r2SCAN+rVV10 predicts that the band of the wag of SiH2 bonded to C and Ge (mixed with the rock of CH3 bonded to Si; Si-C stretch of CH3 bonded to Si; one mode per cell) at the reacting site after the step SiH3CH3(g) → SiH2CH3* + H* (at the two atoms of one dimer (bare Si and bare Ge)) on clean Si(001)-2×1 (2.4 nm² cell) (remark: the product may have lower forms) has a band composition (share of the assigned motion) of 43 %. r2SCAN+rVV10 gives the band of the bend of OH bonded to Si (the lower in wavenumber of 2 such; one mode per cell) at the reacting site after the step O-Ru(C5H5)* + H2O + H2O → O-Ru(OH)* + CpH + H2O (earlier: RuCp2 binds at O-H and loses Cp as CpH) on α-cristobalite SiO2(101) with 4.9 single silanols per nm² (1.6 nm² cell) (remark: the product may have lower forms) a band composition (share of the assigned motion) of 73 %. r2SCAN+rVV10 predicts that the band of the Hf-O stretch of O bonded to C and Hf (mixed with the motion of the slab's own bonds; skeletal bend at Al bonded to six O; 2 modes per cell) at the reacting site after the step O-H* + Hf(OMe)4 → O-Hf(OMe)3* + MeOH on hydroxylated α-Al$_2$O$_3$(0001) slab bearing 15.3 bridging OH per square nanometer of surface (1.4 nm² surface cell) (remark: the product may have lower forms; less sure, as it couples to atoms that were held) has a band composition (share of the assigned motion) of 42 %. r2SCAN+rVV10 predicts that the band of the skeletal bend at CH bonded to two C and Pt (mixed with the skeletal bend at C bonded to three C; the higher in wavenumber of 2 such; one mode per cell) at the reacting site after the step Pt(MeCp)Me3 → Pt(MeCp)Me2* + Me* on pristine Ir(111) slab (1.0 nm² surface cell) (remark: other bonds also changed, which the equation doesn't show; the product may have lower forms) has a band composition (share of the assigned motion) of 44 %. r2SCAN+rVV10 gives the band of the rock of CH3 bonded to N (mixed with the antisymmetric N-C stretch of CH3 bonded to N; the 3rd highest in wavenumber of 4 such; 2 modes per cell) at the reacting site after the step SiMe3(NMe2) → SiMe3* + NMe2* on O-covered Mo(110) (2×1, 0.5 ML, threefold hollows) (1.1 nm² surface cell) (remark: the product may have lower forms) a band composition (share of the assigned motion) of 71 %. r2SCAN+rVV10 predicts that the band of the wag of CH2 bonded to C and two Ru (mixed with the rock of CH3 bonded to C; one mode per cell) at the reacting site after the step ZnEt2 → ZnEt* + Et* on Ru(0001), with a quarter layer of O in hcp hollows (2×2) (1.0 nm² surface cell) (remark: the product may have lower forms) has a band composition (share of the assigned motion) of 47 %. r2SCAN+rVV10 gives the band of the Hf-N stretch of NH bonded to two Hf and Mo (mixed with the antisymmetric Hf-O stretch of OH bonded to two Hf; bend of OH bonded to two Hf and Mo; one mode per cell) at the reacting site after the step N-H* + MoO2Cl2 → N-MoO2Cl* + HCl on amine-functionalized monoclinic HfO$_2$(001) (3.8 bridging NH$_2$ per nm², 3.8 bridging OH per nm²) (1.1 nm² surface cell) (remark: the product may have lower forms; less sure, as it couples to atoms that were held) a band composition (share of the assigned motion) of 22 %. r2SCAN+rVV10 predicts that the band of the twist of NH2 bonded to Hf and Si (mixed with the rock of NH2 bonded to Hf and Si; the 3rd highest in wavenumber of 3 such; one mode per cell) at the reacting site after the step N-H* + HfBr4 → N-HfBr3* + HBr on β-Si$_3$N$_4$(0001) with surface densities of 6.0 nm⁻² for NH$_2$ and 6.0 nm⁻² for NH (1.5 nm² surface cell) (remark: the product may have lower forms; less sure, as it couples to atoms that were held) has a band composition (share of the assigned motion) of 40 %.